The (11-20) surface of Ba2MgAu6Si (R-3m) (6.7 Å film) was studied in PBEsol, where its electron work function equals 4.1 eV.
Within rVV10, a two-dimensional (2D) nanosheet of CaCdI$_{4}$ (C2/m) (N = 2 layers) is found to have an E$_{vac}$ − E$_{VBM}$ of 6.6 eV.
Within r2SCAN, RhCoCu2Al6 (#156) is found to have a density of electronic states g(E) within roughly 0.4 eV on either side of the Fermi level of 0.328 states/eV per atom.
A neutral Mg vacancy (site 1 of 2) in Mg2Cd3ZnSe6 (Cm) (36-atom cell) was studied in LDA (remark: doubtful), where its net spin magnetic moment per cell equals 0.499 μ_B and its largest single-site spin moment (m$_{max}$) equals 0.068 μ_B.